## silver subfluoride (Ag₂F), (112̄0) slab, 5.9 Å thick
PBEsol results
average distance from each atom to its closest neighbor: 2.410 Å
height difference between the highest and lowest nuclei in the film: 4.456 Å
minimum atomic pair distance r_min: 2.400 Å

## rhombohedral CSi₃ [R3m], (112̄0) slab, 8.3 Å thick
PBEsol results
average distance from each atom to its closest neighbor: 1.999 Å
height difference between the highest and lowest nuclei in the film: 8.018 Å
minimum atomic pair distance r_min: 1.828 Å